Calculated properties

PBE run on ordered MgS0.5Se0.5(11-20) surface (space group P3m1, trigonal), 6.2 Å thick film finished: ionization potential (IP) = 6.09 eV
LDA run on Bi2Te3 (space group R-3m), sheet, 2 layers finished: ionization potential (IP) = 5.02 eV; vs measured: Bi2Te3 (R-3m): ionisation energy 5.3 eV (photoemission threshold)
PBE run on HfZrO4 (space group P21/c), (001) surface, 8.0 Å film finished: ionization potential (IP) = 6.34 eV
PBE+D3 run on orthorhombic Br3CsPb(010) surface, 6.8 Å thick film finished: ionization potential (IP) = 5.76 eV; vs measured: Br3CsPb (orthorhombic perovskite, Pnma): ionisation energy 5.3 eV (polycrystalline film, measured in air, photoelectron spectroscopy in air)
rev-vdW-DF2 run on 2H-SSeW, nanosheet, 1-layer (remark: doubtful) finished: ionization potential (IP) = 5.17 eV
PBE0@PBE run on Al4PAs3 (space group Cm), (010) surface, 6.0 Å film finished: ionization potential (IP) = 6.34 eV
r2SCAN+D3(BJ) run on stibnite-type Bi2S3, nanosheet, 1-layer finished: ionization potential (IP) = 6.10 eV
r²SCAN run on Ca4Bi2O (space group I4/mmm), (100) surface, 9.4 Å film finished: ionization potential (IP) = 3.08 eV
PBE+D3(BJ) run on LiPZn, thin (110)-oriented layer, ≈14 Å thick, Li → Cu substitution at the outermost Li sites finished: ionization potential (IP) = 4.83 eV
PBE run on rhombohedral NaNbO3(11-20) surface (space group R3c, rhombohedral), 8.1 Å thick film finished: ionization potential (IP) = 7.13 eV
HSE06@PBE run on ordered In0.5Al0.5P(010) surface (space group Cm, monoclinic), 4.0 Å thick film finished: ionization potential (IP) = 6.26 eV
PBE run on CsCl-type ClK(110) surface, 8.1 Å thick film finished: ionization potential (IP) = 5.53 eV; vs measured: ClK (phase not stated): ionisation energy 8.6 eV (valence band below vacuum level, electron absorption)
PBE run on diamond cubic Si(111) surface, 12.6 Å film with H-terminated surfaces finished: ionization potential (IP) = 4.76 eV
HSE06 run on Bi2GeTe4 (space group R3m, rhombohedral), nanosheet, 1-layer (remark: doubtful: the step to a band edge, which was taken from another method's bands, may not hold here) finished: ionization potential (IP) = 5.47 eV
PW91 run on CSi3(11-20) surface (space group P3m1, trigonal), 3.4 Å thick film finished: ionization potential (IP) = 4.69 eV
HSE06@PBE run on Cd3SeTe2(010) surface (space group Imm2, orthorhombic), 20.2 Å thick film finished: ionization potential (IP) = 5.73 eV